Computed values

LaAg₅Se₄ (space group C2/m) (+0.8% equibiaxial strain in (100)) was studied in DFT-PBEsol, where its cell volume per atom equals 23.5 Å^3/atom.
Fe₂Co (space group P3̄m1) was studied in MEAM (force field), where its cell volume per atom equals 11.6 Å^3/atom.
TiRu₈ (space group I4/mmm) was studied in DFT-r2SCAN, where its cell volume per atom equals 13.9 Å^3/atom.
Within PET-MAD-S 1.6 (machine-learned potential), PbMgSSe (space group R-3m) is found to have a cell volume per atom of 23.4 Å^3/atom.